DFT results

r2SCAN gives CuN2I (Pmn2_1, No. 31) a volume per atom of 26 A^3/atom.
r2SCAN+rVV10 predicts that ScCrI6 (R3) has a net magnetization of 0.4 μ_B/atom.
PBE predicts that AgAuF8 (P-1) has a calculated density of 4.70 g/cm³, a decomposition energy ΔEd (compound minus competing phases) of 16 meV per atom and a cohesive energy per atom of 2.38 eV/atom.
r2SCAN gives GaTaRh2 (Fm-3m, No. 225) a calculated energy band gap of 0.0 eV.